non-crystalline InGaZnO4 formed by cooling at 270 kelvin per picosecond, O atom (of a hydroxyl; neighbours Ga at 1.93 Å (which has 4 O), Ga at 2.05 Å (5 O), In at 2.57 Å (5 O); H at 0.982 Å; 0.98 Å from the defect) at interstitial H (charge +1; as a hydroxyl; nearest metals Ga at 2.3 Å, Ga at 2.5 Å, In at 3.2 Å, Ga at 3.4 Å and In at 3.5 Å), broadening of 1 eV, energy axis shifted so the ZnO peak matches experiment | r2SCAN with a full core hole (remark: not checked against measurements; a learned potential made the glass; includes a lasting rearrangement of the glass) | X-ray absorption cross section at the single peak of the oxygen K edge 2.40 Mb